Simulation summary

Formula; Space group; Case; Theory; Remark; Result
Ru3NbO8; R-3; uniaxial ε_[1-100] = -3.6%, ε_⊥ = 0; GGA-PBEsol; -; density of states N(E) averaged over approximately E_F ± 0.4 eV 0.631 states/eV per atom
Chevrel-phase InMo6Se8; -; under biaxial strain of +1% in the (0001) plane; GFN1-xTB (tight binding); -; "density of states N(E) averaged over approximately E_F ± 0.4 eV 0.775 states/eV per atom; strain energy E_s 2.224 meV atom⁻¹; average in-plane stress (σ_xx + σ_yy)/2 (tensile > 0) 1.287 GPa"
Bi2Se; P-3m1; under biaxial strain of +1% in the (0001) plane; r2SCAN+D3(BJ); -; "density of states N(E) averaged over approximately E_F ± 0.4 eV 0.517 states/eV per atom; average in-plane stress (σ_xx + σ_yy)/2 (tensile > 0) 0.595 GPa"
AlInSb2; Cm; +2% [010] uniaxial strain; GGA-PBEsol; -; "density of states N(E) averaged over approximately E_F ± 0.4 eV 0.528 states/eV per atom; strain energy E_s 1.246 meV atom⁻¹; longitudinal stress in uniaxial tension (+) or compression (−) 0.518 GPa"
Ti2W2Se7Te; P3m1; -; rev-vdW-DF2; -; density of states N(E) averaged over approximately E_F ± 0.4 eV 0.390 states/eV per atom
TaVMo2Se8; P-6m2; -; r²SCAN; -; "density of states N(E) averaged over approximately E_F ± 0.4 eV 0.254 states/eV per atom; spin polarization near the Fermi level -6.45 %; largest single-site spin moment (m_max) 1.057 μB"
GeSn2Cu3O6; Pmm2; pressurized to 6 GPa; DFT-LDA; -; "density of states N(E) averaged over approximately E_F ± 0.4 eV 0.414 states/eV per atom; spin polarization near the Fermi level -44.33 %; largest single-site spin moment (m_max) 0.444 μB"
TiZr3Hf2N6; P3m1; under biaxial strain of -3.6% in the (0001) plane; GGA-PBEsol; -; "density of states N(E) averaged over approximately E_F ± 0.4 eV 0.318 states/eV per atom; strain energy E_s 47.20 meV atom⁻¹; average in-plane stress (σ_xx + σ_yy)/2 (tensile > 0) -19.72 GPa"
ScB7N8; P-6m2; -; PBE+D3(BJ); -; density of states N(E) averaged over approximately E_F ± 0.4 eV 0.090 states/eV per atom
Fe7O8; R-3m; -4.5% [0001] uniaxial strain; GGA-PBEsol; -; "density of states N(E) averaged over approximately E_F ± 0.4 eV 0.825 states/eV per atom; spin polarization near the Fermi level -11.12 %; largest single-site spin moment (m_max) 3.496 μB; strain energy E_s 8.689 meV atom⁻¹; longitudinal stress in uniaxial tension (+) or compression (−) -5.591 GPa"
InSr2LiSb2; Pmn21; +1.5% shear, axes [010] and [001]; GGA-PBE; -; "density of states N(E) averaged over approximately E_F ± 0.4 eV 0.306 states/eV per atom; strain energy E_s 0.301 meV atom⁻¹; shear stress τ 0.208 GPa"
Pb3Ba; R-3m; -; GGA-PBE; -; density of states N(E) averaged over approximately E_F ± 0.4 eV 0.515 states/eV per atom
Na3LaBa2O6; P4/mmm; -; GGA-PBE; doubtful; density of states N(E) averaged over approximately E_F ± 0.4 eV 0.735 states/eV per atom
Ru6LaLuSi4; P6/mmm; pressurized to 1.5 GPa; GGA-PBEsol; -; density of states N(E) averaged over approximately E_F ± 0.4 eV 0.801 states/eV per atom
NbTaN2; C2; (010) plane strained biaxially by +1%, remaining dimensions unchanged; GGA-PBE; -; "density of states N(E) averaged over approximately E_F ± 0.4 eV 0.136 states/eV per atom; strain energy E_s 4.867 meV atom⁻¹; average in-plane stress (σ_xx + σ_yy)/2 (tensile > 0) 6.841 GPa"
Pt8GeSi7; Pm; keeping the Ni8GeSi7 lattice; r²SCAN; -; density of states N(E) averaged over approximately E_F ± 0.4 eV 0.188 states/eV per atom